Calculated properties

Sr2CdZnO2Te2 [P3m1] | MACE-MPA-0 (machine-learned potential) | Voigt–Reuss–Hill shear modulus: 18.43 GPa | Young's modulus (Voigt–Reuss–Hill average): 47.52 GPa | single-crystal elastic constant C11: 72.26 GPa | single-crystal elastic constant C12: 28.57 GPa | single-crystal elastic constant C13: 22.90 GPa | single-crystal elastic constant C33: 51.53 GPa